C1 Ta1 in Fm-3m, vacancy-mediated Ni diffusion, on C's site, paired with a vacancy of C by optB86b-vdW on r2SCAN geometries (remark: not checked against measurements) => vacancy–solute binding energy, positive for attraction 0.08 eV
amorphous multicomponent oxide with In, Ga and Zn cations in a mole ratio of 1:1:4, O atom (bonded to 4 Zn; 2.93 Å from the defect) at interstitial H (charge -1; as H on metal; nearest metals Zn at 1.7 Å, Zn at 1.8 Å, Zn at 2.2 Å, Zn at 2.7 Å and Zn at 2.9 Å) by HSE06 on r2SCAN geometries (remark: such values missed their lab check; a learned potential made the glass; usually not the lowest form at this charge) => ¹⁷O quadrupole coupling constant (C_Q) 3.76 MHz